First-principles data

Crystal & Space group & Case & Theory & Calculated bandgap energy [eV] \\
\hline
GaIn$_{2}$Zr & #139 & - & hybrid DFT (HSE06) & 0.00 \\
InZnY & #189 & - & hybrid DFT (HSE06) & 0.00 \\
NbTaO$_{5}$ & #6 & (001) in-plane biaxial strain of +2.4%, no out-of-plane cell relaxation & hybrid DFT (HSE06) & 2.76 \\
ordered PbHgSe$_{0.5}$Te$_{1.5}$ & #115 & - & DFT-PBEsol & 0.47 \\
Mn2InTaO6 & R3 & - & DFT-PBEsol & 1.18 \\
C$_{8}$H$_{8}$O$_{2}$Te$_{2}$ & #2 & at 3 GPa & r²SCAN+D3(BJ) & 0.00 \\
CoVGe$_{2}$ & #129 & (001) in-plane biaxial strain of +1%, no out-of-plane cell relaxation & r²SCAN+SOC & 0.00 \\
WCrN$_{2}$ & #160 & uud state & DFT-PBEsol & 0.00 \\
AuMgBaSi$_{2}$ & #119 & - & r²SCAN-L & 0.00 \\
In$_{3}$Pt$_{2}$ & #164 & - & vdW-DF & 0.00 \\
GaBNP & #35 & - & HSE06+D3(BJ) & 1.32 \\
Ba3SrTa2O9 & P63/m & +2.4% biaxial strain in the (0001) plane, other dimensions held & DFT (r2SCAN) & 4.51 \\
C54H58Ge2 & P-1 & - & PBE0 & 1.67 \\
W$_{3}$SeS & #63 & - & WC & 0.00 \\
Ni$_{2}$Pt$_{3}$Ti$_{5}$Ge$_{5}$ & #5 & at 5 GPa & GW (G₀W₀@r²SCAN) & 1.07 \\
NpNi2Pb2 & I4/mmm & - & PBEsol+SOC & 0.00 \\